Computed values

Within r2SCAN+rVV10, hexafluorobutadiene adsorbed on Ir(111), with a quarter layer of O in fcc hollows (2×2) (non-dissociative adsorption, θ = 0.98 nm⁻²) (remark: at best metastable, as a reacted form is lower in r2SCAN+rVV10; a bond of the surface opens) is found to have a shortest interfacial F-Ir bond, adsorbate F to substrate Ir of 2.33 angstrom, a shortest interfacial C-Ir bond, adsorbate C to substrate Ir of 2.07 angstrom, a shortest interfacial C-O bond, adsorbate C to substrate O of 1.29 angstrom, a largest-magnitude change in C-C bond length on adsorption (signed) of 0.203 angstrom and a largest change in C-F bond length on adsorption of 0.158 angstrom.